AgLa5Se8 (space group I-4) was studied in mBJ, where its conduction-band effective mass equals 1.22 m0.

Within HSE06, GaNb6Ge (space group Pm-3) (remark: doubtful: it includes the strain energy of another functional's geometry) is found to have a formation energy of -0.33 eV atom⁻¹.

InSc2YAs (space group P4/mmm) was studied in PBEsol, where its calculated VBM–CBM gap equals 0.00 eV.

Sr2GeS4 (space group P21/m) was studied in r2SCAN, where its formation energy equals -1.64 eV atom⁻¹.

Within PBEsol, Ag2Pd5Sb (space group I4/mmm) is found to have an elastic stiffness coefficient c33 of 195.7 GPa, an elastic stiffness coefficient c44 of 75.21 GPa, a ν (Hill average) of 0.370, a longitudinal wave velocity of the polycrystalline aggregate of 4.454 km s⁻¹, a vt (polycrystal) of 2.022 km s⁻¹ and an elastic Debye temperature θD of 271.3 K.

La4WAs2Te (space group P2/m) was studied in PET-MAD-S 1.6 (machine-learned potential), where its formation energy equals -0.86 eV atom⁻¹.

Ni5Ti (space group Cmmm) (ε_biax = +0.75% in the (001) plane) was studied in r2SCAN, where its calculated VBM–CBM gap equals 0.00 eV.

Within MACE-MPA-0 (machine-learned potential), Rh2Cr2C (space group R-3m) is found to have a V/N of 11.6 Å^3/atom.